Calculated properties

* (100) silicon with a 2×1 dimer reconstruction and every dimer atom singly H-terminated, etch step (*Si)2(*SiH)CF + HF(g) → (*Si)(*SiH)CHF + *SiF (HF breaking the C-Si back bond; C in place of the reacting Si atom), supercell cross-section 1.18 nm²: r2SCAN+rVV10 (remark: not checked against measurements) adsorption energy of the pre-reaction complex (negative if exothermic) -0.41 eV, reaction energy from separated reactants to product -0.97 eV
* Si0.5Ge0.5(100)-(2×1), with one F on each dimer atom, etch step (*Ge)(*Si)SiF2 + HF(g) → (*Ge)SiF3 + *SiH (HF breaking the Si-Si back bond; once the site has reacted with 1 F2), at the Si that starts bonded to F at 1.59, F at 1.59, Si at 2.34 and Ge at 2.38 Å, whose 2.34 Å bond breaks, 1.22 nm² cell: HSE06-D3(BJ)//r2SCAN+rVV10 with a ωB97M-V cluster correction (remark: not checked against measurements; one random arrangement of the alloy) adsorption energy of the pre-reaction complex (negative if exothermic) -0.42 eV, reaction energy from separated reactants to product -1.30 eV
* amorphous SiO2 with 1.4 free OH per nm², etch step (*O)3SiF + H2O(g) → (*O)2SiF(OH) + *OH (H2O breaking the Si-O back bond), at the Si that starts bonded to F at 1.58, O at 1.62, O at 1.64 and O at 1.66 Å, whose 1.66 Å bond breaks, 1.45 nm² cell: rev-vdW-DF2//r2SCAN+rVV10 (remark: not checked against measurements; one patch of a glass that a learned potential made; one site of one small amorphous model; the surface is metastable, as it has a lower form) adsorption energy of the pre-reaction complex (negative if exothermic) -0.69 eV, reaction energy from separated reactants to product -1.46 eV, reaction energy at the most favourable site found (product relative to separated reactants) -1.49 eV
* monolayer h-BN, reaction HfCl4 → HfCl3* + Cl* (dissociative adsorption), slab area 1.35 nm² per cell: RPBE//r2SCAN+rVV10 (remark: not checked against measurements) energy of adsorption of the unreacted species (exothermic taken as negative) 0.26 eV, reaction energy relative to the separated reactants 3.34 eV
* otherwise hydrogen-covered (000-1) face of 4H-SiC with bilayer steps, reaction SiH3CH3(g) → SiH2CH3* + H* (dissociative adsorption; SiH2CH3 goes to the C atom and H to the Si atom) at an atom of a step's edge and the lower terrace's nearest (bare Si and bare C), periodic surface cell, 2.62 nm²: rev-vdW-DF2//r2SCAN+rVV10 (remark: not checked against measurements) precursor-state adsorption energy before reaction (negative = bound) -0.69 eV, reaction energy relative to the separated reactants -2.61 eV, reaction energy relative to the separated reactants, product at the best site found -3.33 eV
* amorphous Si3N4 with 4.3 F and 4.3 NH per nm², etch step (*N)SiF3 + HF(g) → *NH + SiF4(g) (HF breaking the last Si-N back bond; once the site has reacted with 2 HF), at the Si that starts bonded to F at 1.57, F at 1.58, F at 1.58 and N at 1.67 Å, whose 1.67 Å bond breaks, 1.16 nm² cell: RPBE//r2SCAN+rVV10 (remark: not checked against measurements; one patch of a glass that a learned potential made; one site of one small amorphous model; the surface is metastable, as it has a lower form) adsorption energy of the pre-reaction complex (negative if exothermic) -0.09 eV
* 2×2 adatom structure of clean Ge(111), reaction Si2H6(g) → SiH3* + SiH3* (dissociative adsorption; SiH3 goes to the Ge adatom and SiH3 to the Ge rest atom) at an adatom and the nearest rest atom (bare Ge and bare Ge), periodic surface cell, 1.66 nm²: rev-vdW-DF2//r2SCAN+rVV10 (remark: not checked against measurements) precursor-state adsorption energy before reaction (negative = bound) -0.35 eV, reaction energy relative to the separated reactants -0.97 eV
* bixbyite In2O3(111) with a bridging hydroxyl coverage of 3.4 OH/nm², reaction O-GaMe2* + H2O → O-GaMe(OH)* + CH4 (co-reactant's ligand exchange; following O-H* + GaMe3 → O-GaMe2* + CH4; the grafted Ga is bonded to one O and one OH of the surface), periodic surface cell, 1.78 nm²: HSE06-D3(BJ)//r2SCAN+rVV10 (remark: not checked against measurements) precursor-state adsorption energy before reaction (negative = bound) -1.03 eV, reaction energy after desorption of the gaseous product, relative to the separated reactants -0.03 eV, best-site reaction energy including product desorption, from separated reactants to separated products (best of the sites found) -1.03 eV, E(adsorbed products) − E(separated reactants), before desorption -0.27 eV, desorption energy of the volatile product 0.24 eV
* AlN(0001) with adsorbed H, reaction GaH(g) + H* → GaH2* (insertion in a surface bond) at a surface Al atom, three out of four top-layer atoms carry H, 1.00 nm² simulation cell: r2SCAN+rVV10 (remark: not checked against measurements) precursor-state adsorption energy before reaction (negative = bound) -2.95 eV, reaction energy relative to the separated reactants -2.95 eV